TiSiO$_{4}$ (space group F$\bar{4}$3m), fluorine-for-oxygen substitution, 6.25% F
functional: PBE+U
net spin magnetic moment per cell: 1 μ_B
maximum atom-resolved spin moment: 0.762 μ_B

Al$_{4}$GeO$_{8}$(001) (space group C2/m), 7.6 Å film
functional: r2SCAN
average distance from each atom to its closest neighbor: 1.778 Å
slab thickness between the outermost nuclei: 6.704 Å
shortest nearest-neighbor distance: 1.714 Å

NbMo$_{2}$ (space group Fmmm)
functional: PBE
cell volume per atom: 16.6 Å3/atom

HfGe$_{2}$SiO$_{8}$ (space group Cmmm)
functional: MACE-MPA-0 (machine-learned potential)
heat of formation: -2.43 eV atom⁻¹